{"formula": "AuCoSn2", "sg": "P-3m1", "case": "Cu_{Au} defect, 11.1% Cu doping", "xc": "DFT (PBEsol)", "DOS within ~0.4 eV of E_F [states/eV per atom]": 0.601}
{"formula": "CsCl-type AlIr", "case": "Mo_{Ir} defect, 6.25% Mo doping", "xc": "r2SCAN meta-GGA", "DOS within ~0.4 eV of E_F [states/eV per atom]": 0.222}
{"formula": "Hf6Ir5Rh", "sg": "P-1", "xc": "DFT (PBEsol)", "DOS within ~0.4 eV of E_F [states/eV per atom]": 0.478}
{"formula": "L12 In3U", "case": "Al_{In} defect, on 1 of 24 sublattice sites", "xc": "DFT (PBEsol)", "DOS within ~0.4 eV of E_F [states/eV per atom]": 1.470, "net μ_spin per cell [Bohr magnetons]": 0.000}